Relaxed structures from a DFT study of Ba on Al's site in GaAlAs2 (P-4m2)

They can include metastable forms and reference structures, such as a clean host or a free molecule. Learned potentials proposed many of the starting structures, and made any amorphous part.

A periodic cell (Al23As48BaGa24, charge -1), relaxed in r2SCAN:
96
Lattice="8.0284 0 -11.3381 4.0142 12.0426 -5.6691 8.0284 4.0142 11.3381" pbc="T T T"
Al 10.104 10.035 -14.151
As 10.054 8.019 -12.744
As 10.049 12.038 -12.731
As 14.029 11.884 -12.603
Ga 8.045 8.01 -11.317
Ga 12.069 7.984 -11.335
Ga 8.049 12.044 -11.311
Ga 12.042 12.006 -11.278
As 7.766 2.015 -10.015
As 8.055 6.016 -9.887
As 12.031 5.996 -9.883
As 8.043 10.027 -9.906
As 12.079 9.969 -9.917
As 16.06 14.04 -9.937
Al 10.092 9.969 -8.561
Al 6.043 6.021 -8.489
Al 6.036 10.044 -8.489
Al 14.08 10.011 -8.498
Al 14.075 14.043 -8.511
Al 10.035 6.033 -8.417
As 10.141 11.961 -7.212
As 6.027 4.021 -7.065
As 6.038 8.036 -7.078
As 14.072 8.012 -7.082
As 10.056 8.063 -7.07
As 6.033 12.046 -7.053
As 14.101 12.032 -7.1
As 10.009 4.12 -6.97
Ga 8.155 11.965 -5.778
Ga 4.028 8.042 -5.657
Ga 12.069 8.029 -5.657
Ga 8.054 8.061 -5.669
Ga 16.1 12.04 -5.674
Ga 12.087 12.051 -5.697
Ga 4.036 4.011 -5.642
Ga 8.032 4.04 -5.621
Ga 12.015 4.051 -5.643
As 8.063 6.078 -4.259
As 12.053 10.057 -4.265
As 16.169 14.055 -4.258
As 4.041 2.01 -4.216
As 8.046 2.007 -4.233
As 4.021 6.034 -4.239
As 12.082 6.044 -4.211
As 4.062 10.049 -4.235
As 16.083 10.037 -4.243
As 8.024 10.06 -4.212
As 12.258 14.047 -4.239
Al 6.073 6.08 -2.898
Al 14.052 10.061 -2.862
Al 2.035 1.998 -2.815
Al 6.057 2.009 -2.819
Al 2.022 6.006 -2.808
Al 10.057 6.029 -2.832
Al 14.082 6.034 -2.82
Al 6.028 10 -2.753
Al 10.056 10.044 -2.838
Al 10.242 14.04 -2.85
Al 14.209 14.05 -2.816
As 14.045 3.983 -1.474
As 6.122 4.1 -1.537
As 14.035 8.071 -1.456
As 2.011 3.997 -1.385
As 10.074 4.012 -1.43
As 6.041 7.978 -1.4
As 10.049 8.035 -1.418
As 10.033 12.044 -1.414
As 14.081 12.04 -1.415
Ga 4.133 4.089 -0.106
Ga 8.069 4.004 -0.012
Ga 12.075 4.023 -0.006
Ga 15.999 4.025 -0.008
Ga 8.047 8.018 0.013
Ga 12.053 8.023 0.004
Ga 15.997 8.03 -0.003
Ga 8.016 11.982 0.04
Ga 12.058 12.041 -0.005
As 5.09 2.008 0.697
As 8.015 6.006 1.423
As 11.983 6.021 1.434
As 12.071 10.034 1.427
As 12.06 14.05 1.425
As 8.086 9.996 1.474
Ba 2.543 1.95 2.345
Al 6.02 5.998 2.841
Al 10 6.008 2.844
Al 10.026 14.026 2.798
Al 13.973 6.021 2.854
Al 10.085 10.002 2.865
As 10.068 12.038 4.239
As 6.013 3.994 4.254
As 10.063 4.013 4.268
As 10.061 8.005 4.276
Ga 8.034 4.01 5.666
Ga 8.047 8.019 5.681
As 8.06 6.017 7.105

A periodic cell (Al11As24BaGa12, charge -1), relaxed in r2SCAN with forces of up to 0.19 eV/Å left:
48
Lattice="-4.0142 -8.0284 -5.6691 4.0142 -8.0284 5.6691 -8.0284 4.0142 5.6691" pbc="T T T"
Al -5.971 -6.087 -2.909
Al -2.006 -10.035 -2.729
As -5.977 -4.107 -1.523
As -2.048 -12.057 -1.408
As -6.046 -8.004 -1.372
As -2.131 -8.238 -1.176
As -2.085 -3.718 -1.224
Ga -7.986 -4.068 -0.111
Ga -0.063 -12.079 0.038
Ga -0.057 -3.868 0.049
Ga -4.033 -12.043 0.052
Ga -0.08 -8.071 0.08
Ga -4.112 -8.049 0.145
Ga -4.088 -3.937 0.06
As -7.058 -1.983 0.699
As -0.011 -14.075 1.38
As -0.001 -5.946 1.362
As -4.075 -10.066 1.526
As -0.005 -10.068 1.471
As -8.065 -5.981 1.452
As -4.041 -5.968 1.455
As -3.869 -1.939 1.488
As 0.07 -1.92 1.488
Ba -9.311 -1.965 2.732
Al -6.048 -5.991 2.85
Al 1.964 -5.975 2.827
Al -1.975 -5.915 2.778
Al -5.852 -1.948 2.827
Al -6.082 -10.041 2.883
Al -2.017 -10.027 2.883
Al 1.972 -9.971 2.888
Al -1.907 -1.97 2.903
As -1.962 -7.908 4.137
As 1.987 -7.954 4.213
As -6.103 -3.973 4.248
As -6.096 0.047 4.242
As -6.059 -12.061 4.252
As -6.074 -8.003 4.252
As -2.024 -3.982 4.282
Ga -3.981 -7.938 5.558
Ga -0.005 -8.001 5.65
Ga 3.97 -7.991 5.665
Ga -4.074 -3.984 5.676
Ga -4.074 0.037 5.674
As -4.062 -6.01 7.09
As -0.018 -6.032 7.106
As -4.053 -1.972 7.092
Al -2.036 -6.003 8.479

A periodic cell (Al23As48BaGa24, charge -1), relaxed in r2SCAN:
96
Lattice="8.0284 0 -11.3381 4.0142 12.0426 -5.6691 8.0284 4.0142 11.3381" pbc="T T T"
Al 10.047 6.011 -14.132
Al 10.103 10.041 -14.14
As 10.053 8.025 -12.73
As 10.048 12.044 -12.72
As 14.043 11.936 -12.626
Ga 8.043 8.009 -11.301
Ga 12.077 7.988 -11.332
Ga 8.047 12.044 -11.299
Ga 12.058 12.012 -11.284
As 7.677 2.02 -10.056
As 8.049 6.007 -9.878
As 12.032 6 -9.883
As 8.033 10.028 -9.892
As 12.088 9.976 -9.915
As 16.065 14.037 -9.933
Al 10.094 9.964 -8.564
Al 6.041 6.014 -8.473
Al 6.034 10.042 -8.462
Al 14.084 10.01 -8.488
Al 14.079 14.042 -8.502
Al 10.036 6.006 -8.416
As 10.15 11.959 -7.214
As 6.029 4.009 -7.058
As 6.038 8.031 -7.061
As 10.057 8.049 -7.078
As 14.068 8.01 -7.07
As 14.098 12.033 -7.089
As 10.032 4.056 -7.009
As 6.029 12.059 -7.04
Ga 8.168 11.96 -5.785
Ga 12.059 8.034 -5.655
Ga 8.063 8.055 -5.663
Ga 16.099 12.04 -5.662
Ga 12.084 12.063 -5.683
Ga 4.034 4.016 -5.635
Ga 8.056 4.026 -5.646
Ga 12.018 4.045 -5.644
Ga 4.031 8.046 -5.636
As 8.085 6.061 -4.267
As 12.043 10.063 -4.261
As 4.042 2.013 -4.207
As 8.052 2.01 -4.233
As 4.02 6.035 -4.223
As 12.084 6.045 -4.216
As 16.077 10.039 -4.226
As 4.066 10.059 -4.219
As 8.033 10.058 -4.214
As 12.247 14.052 -4.218
As 16.163 14.054 -4.242
Al 6.089 6.077 -2.903
Al 14.04 10.066 -2.857
Al 2.033 2.009 -2.804
Al 6.062 2.012 -2.816
Al 10.069 6.03 -2.825
Al 14.076 6.031 -2.815
Al 10.054 10.048 -2.825
Al 10.228 14.043 -2.821
Al 14.202 14.053 -2.801
Al 6.039 10.023 -2.744
As 14.027 3.979 -1.471
As 6.121 4.102 -1.529
As 14.011 8.074 -1.461
As 2 4.001 -1.366
As 10.067 4.013 -1.423
As 6.047 7.987 -1.41
As 10.042 8.037 -1.411
As 10.042 12.044 -1.394
As 14.082 12.041 -1.402
Ga 4.133 4.089 -0.098
Ga 8.065 4.002 -0.002
Ga 12.063 4.02 0.008
Ga 15.978 4.021 -0.015
Ga 8.041 8.016 0.02
Ga 12.04 8.026 0.015
Ga 15.966 8.039 -0.01
Ga 8.017 11.985 0.042
Ga 12.064 12.044 0.014
As 5.078 2.006 0.727
As 8.004 6.005 1.433
As 11.956 6.021 1.442
As 12.072 10.035 1.441
As 12.065 14.05 1.446
As 8.084 9.997 1.476
Ba 2.472 1.927 2.232
Al 10.026 14.019 2.81
Al 6.014 5.998 2.852
Al 9.985 6.008 2.857
Al 13.941 6.017 2.862
Al 10.08 10.008 2.873
As 6.024 4 4.274
As 10.059 4.014 4.284
As 10.056 8.009 4.284
As 10.07 12.036 4.257
Ga 8.039 4.008 5.688
Ga 8.045 8.025 5.693
As 8.058 6.021 7.118

A periodic cell (Al11As24BaGa12, charge +1), relaxed in r2SCAN with forces of up to 0.15 eV/Å left:
48
Lattice="-4.0142 -8.0284 -5.6691 4.0142 -8.0284 5.6691 -8.0284 4.0142 5.6691" pbc="T T T"
Al -6.027 -6.074 -2.906
Al -1.999 -9.979 -2.738
As -6.082 -4.047 -1.483
As -2.064 -12.014 -1.414
As -6.075 -8.007 -1.405
As -2.069 -7.98 -1.411
As -2.161 -3.385 -0.926
Ga -8.135 -4.254 -0.114
Ga -0.048 -16.001 0.036
Ga -0.09 -12.114 0.029
Ga -4.043 -8.062 -0.006
Ga -0.11 -8.063 0.001
Ga -4.236 -4.054 0.111
Ga 0.014 -3.901 0.138
As -7.388 -2.167 0.866
As -4.066 -10.054 1.427
As -0.04 -10.061 1.422
As -8.088 -6.116 1.436
As -4.065 -6.063 1.448
As -0.024 -5.993 1.377
As -3.933 -1.958 1.426
As 0.003 -14.056 1.458
As 0.039 -1.904 1.51
Al -6.069 -10.073 2.813
Al -2.048 -10.03 2.807
Al 1.918 -9.849 2.844
Al -6.071 -6.082 2.835
Al -2.011 -5.944 2.781
Al 1.961 -5.941 2.813
Al -5.885 -2.084 2.845
Ba -9.313 -1.291 2.812
Al -1.97 -1.986 2.891
As -1.955 -7.966 4.128
As -6.128 -12.092 4.205
As -6.1 -8.09 4.242
As -6.105 -4.074 4.239
As -6.112 -0.033 4.219
As 1.983 -7.892 4.272
As -2.056 -4.011 4.259
Ga -3.975 -8.027 5.46
Ga -0.033 -7.982 5.656
Ga -4.089 -4.071 5.65
Ga -0.046 -4.022 5.676
Ga -4.069 -0.08 5.666
As -4.094 -6.121 7.08
As -0.055 -6.016 7.103
As -4.07 -2.076 7.076
Al -2.075 -6.061 8.475

A periodic cell (Al23As48BaGa24, charge +1), relaxed in r2SCAN:
96
Lattice="8.0284 0 -11.3381 4.0142 12.0426 -5.6691 8.0284 4.0142 11.3381" pbc="T T T"
Al 10.07 10.034 -14.166
As 10.03 8.019 -12.755
As 10.034 12.042 -12.761
As 14.032 12.085 -12.782
Ga 12.07 12 -11.38
Ga 8.008 0.033 -11.3
Ga 8.031 8.023 -11.327
Ga 12.024 8.013 -11.335
As 8.056 1.994 -9.876
As 8.026 6.01 -9.903
As 12.013 5.975 -9.889
As 8.023 10.042 -9.923
As 12.068 10.02 -9.926
As 16.048 14.031 -9.92
Al 10.061 10.068 -8.572
Ba 10.75 2.72 -8.498
Al 6.022 6.024 -8.488
Al 9.983 6.221 -8.466
Al 14.067 10.022 -8.509
Al 14.055 14.052 -8.492
As 5.975 3.992 -7.105
As 6.016 8.03 -7.087
As 14.053 8.021 -7.086
As 5.986 12.028 -7.107
As 10.101 12.029 -7.144
As 14.072 12.033 -7.1
As 10.047 8.175 -7.045
As 9.92 4.665 -6.545
Ga 8.038 11.854 -5.812
Ga 4.015 8.049 -5.655
Ga 8.01 8.046 -5.668
Ga 12.072 8.078 -5.652
Ga 12.082 12.041 -5.683
Ga 16.074 12.042 -5.67
Ga 7.826 3.983 -5.538
Ga 12.095 4.093 -5.492
As 12.189 14.069 -4.28
As 16.107 14.051 -4.252
As 8.031 1.949 -4.23
As 4.02 2.009 -4.25
As 4.003 6.034 -4.246
As 8.03 6.057 -4.213
As 12.1 6.128 -4.154
As 4.041 10.047 -4.234
As 8.014 10.013 -4.207
As 16.058 10.04 -4.247
As 12.056 10.072 -4.23
Al 2.02 1.993 -2.846
Al 6.021 2.002 -2.849
Al 10.049 6.042 -2.803
Al 14.109 6.049 -2.769
Al 5.998 6.092 -2.841
Al 10.043 10.036 -2.834
Al 18.058 10.03 -2.832
Al 6.008 10.069 -2.77
Al 14.065 10.056 -2.827
Al 10.236 14.003 -2.846
Al 14.142 14.055 -2.811
As 6.115 4.059 -1.494
As 1.981 4 -1.423
As 10.069 4.023 -1.424
As 14.061 4.008 -1.422
As 6.013 8.035 -1.392
As 10.034 8.044 -1.401
As 14.055 8.071 -1.405
As 10.017 12.035 -1.415
As 14.058 12.05 -1.406
Ga 4.074 4.076 -0.158
Ga 8.079 4.049 -0.004
Ga 12.07 4.024 0.009
Ga 8.027 8.039 0.016
Ga 12.05 8.028 0.015
Ga 16.023 7.966 0.043
Ga 7.955 11.998 -0.021
Ga 12.037 12.036 0
As 4.681 1.918 0.886
As 8.021 6.03 1.436
As 12.029 6.026 1.432
As 8.056 10.033 1.445
As 12.052 10.039 1.43
As 12.03 14.041 1.419
Al 6.013 6.018 2.839
Al 10.032 6.025 2.843
Al 14.069 5.997 2.793
Al 10.028 14.048 2.836
Al 14.042 14.039 2.822
Al 10.055 10.036 2.851
As 5.969 3.995 4.233
As 10.022 4.022 4.254
As 10.027 8.03 4.256
As 10.047 12.048 4.252
Ga 8.014 3.999 5.678
Ga 12.044 4.014 5.659
Ga 8.028 8.029 5.675
Ga 12.02 8.032 5.676
As 8.031 6.02 7.091

A periodic cell (Al11As24BaGa12, charge +1), relaxed in r2SCAN with forces of up to 0.14 eV/Å left:
48
Lattice="-4.0142 -8.0284 -5.6691 4.0142 -8.0284 5.6691 -8.0284 4.0142 5.6691" pbc="T T T"
Al -2.004 -9.993 -2.802
Al -6.174 -6.11 -2.801
As -2.1 -12.054 -1.523
As -5.893 -4.078 -1.507
As -6.011 -8.073 -1.387
As -1.999 -8.047 -1.4
As -1.959 -4.042 -1.41
Ga -0.104 -11.957 -0.144
Ga -7.856 -4.155 -0.065
Ga -3.966 -8.068 0.001
Ga -0.022 -8.052 -0.013
Ga -3.917 -4.059 -0.004
Ga 0 -3.999 0.001
Ga -7.99 -8.057 0.064
As -0.708 -14.081 0.956
As -7.249 -2.04 1.055
As -4.019 -10.075 1.419
As 0.004 -10.074 1.396
As -3.991 -6.06 1.423
As 0.025 -6.024 1.372
As -3.928 -2.028 1.393
As 0.021 -2 1.428
As -7.985 -6.049 1.482
Ba -10.021 -2.029 1.856
Al -2.007 -10.081 2.786
Al -1.959 -5.995 2.775
Al -5.988 -10.072 2.85
Al 1.973 -10.123 2.861
Al -5.957 -6.037 2.863
Al -1.965 -2.022 2.857
Al -5.811 -2.026 2.989
As 1.947 -8.063 4.147
As -1.918 -8.024 4.129
As -2.018 -4.04 4.24
As -5.974 -12.054 4.301
As -5.986 -8.076 4.284
As -5.987 -4.062 4.3
As -5.975 0 4.311
Ga -3.858 -7.962 5.58
Ga 0.006 -8.053 5.658
Ga -3.986 -4.055 5.712
Ga -0.03 -4.035 5.662
As -4.02 -6.065 7.133
As -0.109 -6.05 7.066
As -3.98 -2.047 7.124
Al -6.026 -2.029 8.45
Al -2.027 -6.056 8.548
Ga -4.097 -4.146 11.217

A periodic cell (Al23As48BaGa24, atomic moments summing to 0.5 μB), relaxed in r2SCAN:
96
Lattice="8.0284 0 -11.3381 4.0142 12.0426 -5.6691 8.0284 4.0142 11.3381" pbc="T T T"
Al 10.077 10.025 -14.158
As 10.039 8.019 -12.752
As 10.021 12.045 -12.761
As 13.974 11.356 -12.231
Ga 8.029 8.003 -11.324
Ga 12.042 8.005 -11.331
Ga 8.026 12.033 -11.328
Ga 11.903 12.018 -11.198
As 7.978 2.032 -9.932
As 8.048 6.01 -9.903
As 12.03 6.031 -9.889
As 8.013 10.02 -9.915
As 16.053 14.053 -9.935
As 12.01 9.963 -9.849
Al 6.041 6.011 -8.501
Al 10.012 9.938 -8.5
Al 14.062 10.003 -8.49
Al 14.062 14.037 -8.504
Al 10.027 5.983 -8.448
As 10.137 11.966 -7.179
As 6.032 4.002 -7.093
As 10.023 4.001 -7.089
As 6.022 8.027 -7.089
As 10.025 7.999 -7.055
As 14.054 8.006 -7.074
As 6.012 12.044 -7.078
As 14.082 12.025 -7.101
Ga 8.122 11.986 -5.821
Ga 4.046 3.991 -5.657
Ga 8.061 4.043 -5.694
Ga 11.988 4.053 -5.683
Ga 4.024 8.031 -5.662
Ga 8.019 8.042 -5.666
Ga 12.044 8.014 -5.657
Ga 12.085 12.021 -5.678
Ga 16.083 12.032 -5.673
As 4.014 6.015 -4.256
As 8.061 6.045 -4.263
As 12.202 14.035 -4.262
As 16.125 14.046 -4.254
As 4.036 1.994 -4.227
As 8.038 2.043 -4.234
As 12.076 6.025 -4.225
As 4.041 10.047 -4.238
As 12.043 10.034 -4.248
As 16.06 10.033 -4.249
As 8.018 10.082 -4.224
Al 6.058 5.986 -2.906
Al 10.226 14.074 -2.856
Al 2.026 2.001 -2.829
Al 6.043 1.99 -2.829
Al 10.057 6.026 -2.84
Al 14.072 6.014 -2.821
Al 6.007 9.846 -2.797
Al 10.041 10.031 -2.833
Al 14.048 10.03 -2.843
Al 14.156 14.03 -2.819
As 6.085 4.035 -1.484
As 1.98 4.02 -1.428
As 10.059 4.014 -1.435
As 14.048 3.986 -1.443
As 6.036 7.874 -1.39
As 10.043 8.027 -1.418
As 14.043 8.036 -1.437
As 14.057 12.025 -1.416
As 10.004 12.053 -1.436
Ga 4.04 4.157 -0.12
Ga 8.063 4.005 -0.012
Ga 12.06 4.015 -0.003
Ga 16.014 4.063 0.016
Ga 8.053 7.982 0.016
Ga 12.052 8.021 0.002
Ga 16.019 8.011 0.012
Ga 12.04 12.041 -0.002
Ga 8.08 11.946 0.14
As 4.724 2.077 0.888
As 8.033 5.987 1.439
As 12.02 6.016 1.424
As 12.064 10.033 1.421
As 12.041 14.047 1.419
As 8.101 9.936 1.517
Ba 2.596 1.373 2.792
Al 6.022 6.007 2.835
Al 10.037 5.996 2.845
Al 14.047 6.021 2.8
Al 10.028 14.027 2.818
Al 14.043 14.046 2.84
Al 10.106 9.985 2.892
As 10.057 12.029 4.248
As 6.012 4.008 4.253
As 10.044 3.994 4.258
As 10.061 7.985 4.284
Ga 8.027 4.009 5.665
Ga 8.039 8.014 5.68
As 8.045 6.011 7.1
Al 10.038 10.033 8.497

A periodic cell (Al23As48BaGa24, atomic moments summing to 0.5 μB), relaxed in r2SCAN:
96
Lattice="8.0284 0 -11.3381 4.0142 12.0426 -5.6691 8.0284 4.0142 11.3381" pbc="T T T"
Al 10.041 10.032 -14.178
As 10.047 8.022 -12.759
As 10.071 12.038 -12.761
As 14.088 11.958 -12.731
Ga 8.05 8.014 -11.336
Ga 12.028 8.034 -11.301
Ga 8.051 12.036 -11.348
Ga 12.112 11.977 -11.344
As 7.399 1.932 -10.416
As 8.058 5.996 -9.882
As 12.033 6.005 -9.908
As 8.04 10.031 -9.922
As 12.03 10.03 -9.87
As 16.037 14.002 -9.936
Al 6.031 6.019 -8.495
Al 10.067 6.202 -8.47
Al 6.033 10.028 -8.514
Al 14.055 10.034 -8.483
Al 10.027 10.121 -8.491
Ba 9.413 2.575 -8.385
As 6.066 3.991 -7.105
As 6.03 8.027 -7.087
As 14.055 8.03 -7.069
As 6.058 12.03 -7.098
As 10.033 12.105 -7.092
As 14.052 12.052 -7.085
As 10.037 8.168 -7.047
As 10.117 4.741 -6.532
Ga 4.035 3.987 -5.664
Ga 4.022 8.01 -5.663
Ga 16.064 12.047 -5.67
Ga 12.035 12.079 -5.68
Ga 8.022 8.076 -5.649
Ga 12.059 8.052 -5.637
Ga 8.053 12.092 -5.637
Ga 12.195 4.048 -5.525
Ga 7.976 4.119 -5.51
As 8.046 1.995 -4.27
As 12.021 10.081 -4.257
As 16.067 14.059 -4.25
As 4.035 1.995 -4.243
As 4.018 6.003 -4.248
As 4.029 10.007 -4.235
As 16.059 10.047 -4.241
As 8.017 10.067 -4.232
As 12.069 14.062 -4.226
As 7.978 6.129 -4.143
As 12.109 6.09 -4.143
Al 14.027 10.094 -2.875
Al 10.031 14.043 -2.858
Al 2.02 1.999 -2.833
Al 6.043 2.034 -2.845
Al 10.034 2.009 -2.837
Al 2.012 6.008 -2.833
Al 10.046 6.041 -2.806
Al 5.974 6.05 -2.772
Al 14.105 6.051 -2.77
Al 6.027 10.018 -2.798
Al 10.024 10.052 -2.831
Al 14.072 14.057 -2.824
As 14.005 3.946 -1.502
As 14.003 8.115 -1.459
As 2.033 4.004 -1.412
As 6.029 4.028 -1.427
As 10.022 4.016 -1.427
As 5.99 8.032 -1.376
As 10.014 8.053 -1.407
As 10.032 12.047 -1.414
As 14.06 12.051 -1.405
Ga 16.017 8.082 -0.101
Ga 4.056 3.953 0.023
Ga 8.021 4.01 0.006
Ga 12.036 4.009 -0.023
Ga 8.009 8.032 0.022
Ga 12.02 8.051 0.002
Ga 8.016 11.973 -0.003
Ga 12.038 12.042 -0.006
As 4.027 2.007 1.448
As 7.974 6.019 1.425
As 11.904 6.028 1.399
As 12.053 10.044 1.436
As 12.048 14.044 1.424
As 8.05 10.015 1.472
Al 9.95 6.017 2.849
Al 13.883 5.984 2.797
Al 10.01 13.987 2.784
Al 5.991 6.025 2.858
Al 10.055 10.017 2.862
As 6.044 4.01 4.253
As 10.045 4.018 4.259
As 10.048 8.016 4.266
As 10.045 12.03 4.257
Ga 12.022 15.905 5.544
Ga 8.042 4.012 5.681
Ga 8.037 8.031 5.688
As 8.044 6.025 7.107

A periodic cell (Al11As24BaGa12, charge -1), relaxed in r2SCAN with forces of up to 0.17 eV/Å left:
48
Lattice="-4.0142 -8.0284 -5.6691 4.0142 -8.0284 5.6691 -8.0284 4.0142 5.6691" pbc="T T T"
Al -6.023 -6.065 -2.965
Ba -1.922 -5.483 -2.378
As -2.032 -12.025 -1.484
As -6.008 -8.018 -1.454
As -5.979 -4.085 -1.517
As -1.989 -8.246 -1.239
As -2.004 -2.99 -0.713
Ga -0.05 -12.107 -0.055
Ga -7.986 -4.078 -0.11
Ga -4.027 -8.115 0.028
Ga 0.017 -8.131 0.057
Ga -4.097 -3.941 0.083
Ga 0.077 -3.884 0.119
As -7.878 -2.081 1.207
As -0.087 -14.105 1.276
As 0.001 -6.018 1.348
As 0.027 -10.14 1.442
As -8.015 -6.045 1.366
As -4.006 -6.044 1.383
As -4.051 -10.101 1.452
As -4.059 -1.935 1.509
As 0.099 -1.898 1.525
Al -6.068 -10.084 2.832
Al -1.999 -10.069 2.81
Al -6.024 -6.051 2.792
Al -1.983 -6.014 2.774
Al -6.075 -2.012 2.812
Al -1.983 -1.99 2.814
Al -9.953 -5.99 2.872
As 1.984 -7.898 4.145
As -6.053 -12.1 4.212
As -6.04 -8.054 4.204
As -1.973 -8.022 4.154
As -6.062 -4.045 4.211
As -2.019 -4.016 4.205
As -6.073 -0.002 4.221
Ga -3.973 -8.096 5.568
Ga 0.007 -8.032 5.629
Ga 3.962 -8.048 5.605
Ga -4.042 -4.053 5.615
Ga -0.011 -4.032 5.634
Ga -4.017 -0.023 5.613
As -4.046 -6.087 7.02
As -4.023 -2.033 7.027
As -0.054 -6.038 7.051
Al -6.033 -1.923 8.43
Al -2.058 -6.045 8.452
Al -6.015 -5.915 8.486

A periodic cell (Al11As24BaGa12, charge +1), relaxed in HSE06:
48
Lattice="-4.0142 -8.0284 -5.6691 4.0142 -8.0284 5.6691 -8.0284 4.0142 5.6691" pbc="T T T"
Al -5.99 -6.013 -2.953
Ba -1.967 -5.996 -1.792
As -6.02 -8.006 -1.486
As -6.028 -4.034 -1.483
As -2.01 -12.127 -1.421
As -2.019 -8.786 -1.093
As -2.006 -3.211 -1.066
Ga -8.023 -3.957 -0.038
Ga -4.132 -8.161 0.06
Ga -4.135 -3.864 0.056
As -7.965 -6.028 1.311
As -3.964 -6.015 1.32
As -0.04 -6.022 1.282
As 0.073 -14.055 1.445
As 0.007 -10.143 1.449
As -8.094 -1.999 1.377
As -4.069 -10.124 1.484
As -4.036 -1.911 1.49
As 0.039 -1.9 1.474
Al -9.949 -6.187 2.679
Al -6.093 -10.063 2.847
Al -2.014 -10.035 2.832
Al -5.999 -6.05 2.764
Al -1.988 -6.023 2.78
Al -6.111 -1.985 2.756
Al -1.986 -1.999 2.834
As -6.041 -12.06 4.234
As -6.022 -8.031 4.196
As -2.004 -8.011 4.185
As 2 -7.967 4.25
As -6.03 -4.023 4.151
As -1.999 -4.02 4.184
As -6.053 0.013 4.189
Ga -4.005 -8.084 5.614
Ga -0.034 -7.999 5.645
Ga -4.018 -4.007 5.58
Ga -4.02 -0.009 5.586
Ga -8.014 -11.961 5.672
Ga -8.003 -8.122 5.654
Ga -7.935 -4.173 5.696
Ga -0.028 -4.042 5.651
Ga -7.931 0.165 5.73
As -3.975 -6.019 6.972
As -4.025 -2.012 7.012
As -0.031 -6.021 7.08
Al -5.965 -5.866 8.326
Al -6.04 -2.016 8.389
Al -2.039 -6 8.47

A periodic cell (Al11As24BaGa12, net moment 1 μB), relaxed in HSE06 with forces of up to 0.11 eV/Å left:
48
Lattice="-4.0142 -8.0284 -5.6691 4.0142 -8.0284 5.6691 -8.0284 4.0142 5.6691" pbc="T T T"
Al -6.002 -6.022 -2.962
Ba -1.954 -6.016 -1.975
As -2.021 -12.114 -1.482
As -6.021 -8.004 -1.478
As -6.01 -4.039 -1.501
As -2.011 -8.766 -0.971
As -1.996 -3.266 -0.981
Ga -8.008 -3.986 -0.067
Ga -4.128 -8.129 0.08
Ga -4.119 -3.9 0.063
As -7.993 -6.013 1.341
As -0.02 -6.015 1.318
As -8.019 -2.003 1.31
As 0.011 -14.06 1.364
As -3.989 -6.013 1.359
As -4.08 -10.117 1.481
As 0.035 -10.14 1.455
As -4.033 -1.92 1.479
As 0.049 -1.902 1.485
Al -2.006 -10.037 2.808
Al -9.968 -6.113 2.764
Al -6.017 -6.041 2.782
Al -1.986 -6.011 2.779
Al -6.085 -1.974 2.765
Al -1.986 -1.998 2.829
Al -6.09 -10.073 2.85
As -6.052 -12.072 4.233
As -6.031 -8.033 4.198
As -1.991 -8.009 4.166
As 1.994 -7.965 4.179
As -6.035 -4.013 4.168
As -2.003 -4.016 4.194
As -6.054 0.019 4.203
Ga -8.046 -8.092 5.622
Ga -3.991 -8.061 5.591
Ga -0.006 -8.011 5.618
Ga 3.98 -7.985 5.636
Ga -4.021 -4.01 5.596
Ga -0.004 -4.03 5.632
Ga -4.021 0.005 5.602
Ga -7.929 -4.135 5.736
Ga -7.935 0.138 5.756
As -3.997 -6.028 6.994
As -4.023 -2.007 7.017
As -0.033 -6.025 7.055
Al -5.97 -5.928 8.413
Al -6.033 -2.007 8.412
Al -2.036 -6.008 8.459

A periodic cell (Al11As24BaGa12, charge -1), relaxed in HSE06 with forces of up to 0.20 eV/Å left:
48
Lattice="-4.0142 -8.0284 -5.6691 4.0142 -8.0284 5.6691 -8.0284 4.0142 5.6691" pbc="T T T"
Al -6.027 -6.01 -2.952
Ba -1.864 -6.583 -2.382
As -2.035 -12.18 -1.501
As -6.034 -7.976 -1.452
As -5.985 -4.024 -1.516
As -1.973 -3.81 -1.266
As -2.026 -9.049 -0.672
Ga -7.973 -3.953 -0.098
Ga -0.046 -12.051 -0.048
Ga -8.057 -7.967 -0.042
Ga -4.026 -3.916 -0.005
Ga 0.028 -3.895 0.043
Ga -4.118 -8.08 0.094
As -7.847 -1.918 1.189
As -0.076 -14.036 1.306
As 0.004 -5.992 1.334
As -4.018 -5.974 1.377
As -8.037 -5.948 1.384
As -3.974 -1.937 1.435
As -4.137 -10.097 1.505
As 0.088 -10.128 1.49
As 0.044 -1.92 1.476
Al -6.007 -1.937 2.747
Al -2.013 -10.035 2.759
Al -6.03 -5.996 2.79
Al -1.984 -5.981 2.752
Al -1.975 -1.97 2.84
Al -6.121 -10.063 2.882
Al -10.014 -6.127 2.854
As -1.974 -7.988 4.116
As 1.99 -8.051 4.173
As -6.051 -7.998 4.198
As -6.051 -3.968 4.173
As -2.007 -3.999 4.198
As -6.055 0.043 4.209
As -6.063 -12.064 4.257
Ga -3.971 -7.959 5.532
Ga -0.009 -8.014 5.608
Ga 3.949 -8.001 5.641
Ga -4.028 -3.975 5.605
Ga -0.004 -4.01 5.642
Ga -7.943 -4.109 5.766
As -4.019 -5.991 7.015
As -0.047 -6.019 7.047
As -4.035 -1.976 7.028
Al -6.039 -2.083 8.429
Al -5.954 -6.055 8.522
Al -2.041 -5.991 8.456
